DFT results

crystal & symmetry & system & measured & theory & remark & result \\
\hline
ZrAs$_{2}$ & Pnma & - & - & PBEsol & - & net moment 0.0 μB per atom \\
(101)-oriented AgV$_{2}$O$_{6}$ surface & P$\bar{1}$ & on: anion & - & r2SCAN+U & - & adsorption energy of H on an anion -1.83 eV \\
Ta2NbBi & P4/nmm & (001) surface & - & r2SCAN & - & surface energy 0.1 J/m² \\
Sm$_{2}$AlCrO$_{6}$ & P2$_{1}$/c & - & - & r2SCAN+U & 4f moments left out & net moment 0.0 μB per atom \\
Cl₅Cs₂Nd & Pnma, orthorhombic & (101) slab & - & r2SCAN+rVV10 & perhaps lowered by a distortion & surface energy 0.2 J/m² \\
Cu3Ni2TaO6 & C2/m & - & - & r2SCAN+U & - & density 7.00 g/cm³; energy above competing phases 21 meV/atom \\
InBrF$_{2}$ & P3$_{2}$21 & - & - & r2SCAN+rVV10 & - & net moment 0.0 μB per atom \\
NaGdGe$_{38}$Se$_{8}$S$_{32}$ & P1 & - & - & HSE06 & - & computed band gap 2.2 eV \\
WSi & P4/nmm & (110) surface, slab: large & - & RPBE & - & adsorption energy of H by RPBE -0.29 eV \\
MoRuB$_{8}$ & Pmma & - & - & r2SCAN & - & bulk modulus 290 GPa \\
B$_{2}$SO$_{6}$ & P2$_{1}$/c & - & - & r2SCAN+rVV10 & - & computed band gap 7.4 eV \\
NbS$_{2}$ & I4/mcm & - & NbS2 (phase not stated): cohesive energy 5.68 eV per atom; NbS2 (rhombohedral, R3m): density 4.4 g/cm³ (298 K) & r2SCAN & - & density 3.71 g/cm³; energy above competing phases 193 meV/atom; cohesive energy 5.13 eV/atom \\